First-principles data

compound; system; method; remark; result
WCl5 adsorbed on OH-terminated 4H-SiC(0001), with one OH on each top Si atom; undissociated, 1.02 molecules/nm²; r²SCAN+rVV10; an idealized termination; "minimum non-bonding separation of adsorbate Cl from surface H 2.73 Å; largest Δd(W-Cl) on adsorption 0.008 Å"
SiCl4 adsorption complex on fully NH-terminated TiN(111), the NH sitting in the following N layer positions; undissociated, 1.08 molecules/nm²; r²SCAN+rVV10; an idealized termination; "minimum non-bonding separation of adsorbate Cl from surface H 2.79 Å; largest Δd(Si-Cl) on adsorption 0.001 Å"